According to optB86b-vdW, PdMn3 (space group Pm-3m) has a net spin moment of 0.36 μ_B/atom. According to DFT-LDA, SnMnTl2S4 (space group I-42m) has a net spin moment of 0.00 μ_B/atom. According to HSE, Ir2EuGe2 (space group Fmmm) has a net spin moment of 1.40 μ_B/atom. According to HSE, NiMnO2 (space group Cmmm) (fixed MgNiO2 cell) has a net spin moment of 1.25 μ_B/atom. According to DFT-LDA, Mg2NiO3 (space group Immm) has a net spin moment of 0.00 μ_B/atom. According to WC, AlInTiSc (space group I4/mmm) (fixed ZrScInAl cell) has a net spin moment of 0.36 μ_B/atom. According to HLE17, CrYF6 (space group R-3) (-1.5% isotropic strain within the (0001) plane) has a net spin moment of 0.38 μ_B/atom. According to MS1, MnF3 (space group Pm-3m) has a net spin moment of 1.00 μ_B/atom. At the HSE level, Zn2Ca2Eu (space group Cmmm) shows a net spin moment of 1.53 μ_B/atom. At the GGA-PBEsol level, DySc4 (space group I4/mmm) shows a net spin moment of 0.97 μ_B/atom. According to r²SCAN, Co2AuSn2 (space group P3m1) (at 3 GPa) has a net spin moment of 0.43 μ_B/atom. According to GGA-PBEsol, MnIn (space group P6/mmm) (+1% uniaxial strain along [11-20]) has a net spin moment of 1.38 μ_B/atom. According to HSEsol, SnVS2Se2 (space group P-3m1) has a net spin moment of 0.17 μ_B/atom. According to GGA-PBEsol, FeGa2Te4 (space group P-42m) (remark: not the ground state) has a net spin moment of 0.56 μ_B/atom. At the DFT-LDA level, SnMnRb2S4 (space group I-42m) shows a net spin moment of 0.00 μ_B/atom. According to r²SCAN, RuMn3Y2Si4 (space group C222) has a net spin moment of 0.81 μ_B/atom. At the r2SCAN+D3(BJ) level, VBrCl (space group P3m1) (remark: not the ground state) shows a net spin moment of 1.00 μ_B/atom. At the HSE level, NiRbAsF6 (space group P3) shows a net spin moment of 0.22 μ_B/atom. At the GGA-PBEsol level, K2PtCl6-type RuK2Br6 shows a net spin moment of 0.22 μ_B/atom. At the BLYP level, VBaO2H (space group P4/mmm) shows a net spin moment of 0.40 μ_B/atom. At the AM05+SOC level, Ag3Ti2 (space group C2/m) shows a net spin moment of 0.45 μ_B/atom. At the r²SCAN level, CoLaP (space group I41md) (fixed LaRhP cell) shows a net spin moment of 0.34 μ_B/atom. At the r²SCAN level, Ag2MnSnSe4 (space group I-42m) (on the lattice of Ag2CdSnSe4) shows a net spin moment of 0.62 μ_B/atom. At the LDA (VWN) level, CoPt8 (space group I4/mmm) shows a net spin moment of 0.43 μ_B/atom.